| compound | space group | functional | result |
|---|---|---|---|
| monoclinic ZnY2F8 | C2/m | HSE06 | calculated Eg^dir 8.869 eV |
| tetragonal AgCd2GaSe4 | I-42m | LDA | hole effective mass mh* harmonically averaged over directions 0.127 m_e |